Simulation summary

Formula, Space group, System, Theory, Remark, Net magnetic moment [μB/atom], experiment
monoclinic Cr1 Cu5, No. 12, -, optB88-vdW, -, 0.00, -
rhombohedral Br6 Sc1 Ti1, No. 148, -, r2SCAN, -, 0.12, -
tetragonal Al1 Fe1 Ge1, No. 107, -, WC, -, 0.33, -
FeB-type manganese monoboride, No. 62, -, vdW-DF-cx, -, 0.87, saturation moment per atom 0.96 μB (extrapolated to 0 K)
monoclinic Ag2 Mn3 Rh1, No. 6, -, optB88-vdW, -, 0.57, -
hexagonal Gd2O3, P-3m1, -, HSE06, -, 2.80, -
rhombohedral C2 Cd1 Fe1 O6, No. 148, magnetic ordering: ferromagnetic, HLE16, -, 0.40, -
orthorhombic Ca1 O3 Rh1, No. 63, -, OFR2, -, 0.20, -
hexagonal In1 Ni3, No. 194, -, HSE06, -, 0.41, -
W3Ni, Pm-3n, on the lattice of Cr3Ni, AM05, -, 0.00, -
VSe, P63/mmc, +1% biaxial strain in the (0001) plane, PBEsol, not the ground state, 1.03, -
tetragonal Ag1 F6 Ho1 Rb2, No. 87, using the Rb2NaHoF6 cell parameters, HSE06, -, 0.40, -
trigonal Ba3 Fe1 O9 Sn2, No. 164, P = 10 GPa, MS1, doubtful: the cell isn't fully relaxed, 0.13, -
rhombohedral Al1 Fe3 N4, No. 160, +2.4% equibiaxial strain in (0001), LDA, -, 0.00, -
tetragonal Ag1 Au1 Ga2 Sm1, No. 129, -, PBEsol, -, 1.18, -
orthorhombic Co6 Rh1 Ru1, No. 25, +2% equibiaxial strain in (001), PBEsol, -, 1.15, -